Computed values

[DFT-r2SCAN] Sn2InPt2RuY3 (space group Amm2, No. 38) (remark: metallic, and in good metals electrons carry most of the heat): bulk over shear modulus = 2.73, longitudinal sound speed = 4.20 km/s, transverse sound speed = 2.08 km/s, mean sound speed = 2.34 km/s, Debye temperature = 251 K, minimum lattice thermal conductivity = 0.60 W/(m K)